r2SCAN meta-GGA run on WV7 (#166) finished: formation enthalpy = -0.02 eV atom⁻¹
r2SCAN+U run on PuFeCaO6 (#163) finished: formation enthalpy = -2.36 eV atom⁻¹